GaIn5N6 (P2/m) by MACE-MPA-0 (machine-learned potential) (remark: without LO-TO splitting) => highest phonon wavenumber at q = 0 (without LO–TO splitting) 543 cm⁻¹
ordered Ba0.25Sr0.75CdIn (Pm) by r²SCAN => ΔH_f -0.51 eV atom⁻¹
BeHg2ZnTe4 (R3m) by PET-OMat-S (machine-learned potential) => lowest optical-branch frequency at the BZ center (negative for an imaginary mode) 19.58 cm⁻¹
yttrium indate (YInO3) (R3c) by DFT-LDA (remark: doubtful: it includes the strain energy of another functional's geometry) => alloy formation enthalpy from the R-3c parent compounds In2O3 and Y2O3 14.15 meV atom⁻¹